Calculated properties

crystal, case, functional, remark, result
Ru(acac)2(CO)2 adsorbed on Al-terminated RuAl(100) precovered with 2.5 CH3 per nm², "1.61 nm² cell, acac: acetylacetonate", rev-vdW-DF2, -, "shortest interfacial O–Al bond, adsorbate O to surface Al 1.79 Å; shortest interfacial C–Al bond, adsorbate C to surface Al 2.12 Å; largest Ru-C bond length inside the adsorbate 2.35 Å; r_max(C–C), adsorbate-internal bonds 1.53 Å; largest Ru-O bond length inside the adsorbate 2.31 Å; largest C-O bond length inside the adsorbate 1.46 Å"
"acetylacetone (enol) adsorbed on fluorinated α-Al2O3(1-102), with 8.2 terminal F and 8.2 bridging F per nm²", "coverage 0.82 per nm², intact", r2SCAN+rVV10, "the surface is metastable, as it has a lower form; a bond of the surface opens", "closest bonding distance of adsorbate O to surface Al 1.74 Å; shortest O-H···F hydrogen bond length, from adsorbate H to acceptor F 1.65 Å; largest O-H bond length change upon adsorption -0.050 Å; largest change in C-C bond length on adsorption -0.027 Å; largest C-O bond length change upon adsorption 0.023 Å"
AlMe2(OiPr) adsorbed on bare Al(111), "coverage 0.91 per nm², intact", r2SCAN+rVV10, -, closest bonding distance of adsorbate O to surface Al 1.87 Å; largest Al-O bond length change upon adsorption 0.149 Å; largest C-O bond length change upon adsorption 0.043 Å; largest Al-C bond length change upon adsorption 0.034 Å